Crystal  Case  Theory  Remark  Lowest principal value of the elastic dipole (positive if it expands the crystal) (charge -1, Fermi level at the valence band top) [eV]  Middle principal value of the elastic dipole (positive if it expands the crystal) (charge -1, Fermi level at the valence band top) [eV]  Highest principal value of the elastic dipole (positive if it expands the crystal) (charge -1, Fermi level at the valence band top) [eV]
4H-silicon carbide  F interstitial neighboring the O interstitial, most favourable atomic arrangement for each defect charge  DD-r²SCAN  not checked against measurements  10.4  15.3  46.0
monoclinic hafnium oxide  Au dopant on a Hf site, most favourable atomic arrangement for each defect charge  DD-r²SCAN  not checked against measurements  1.6  6.5  12.5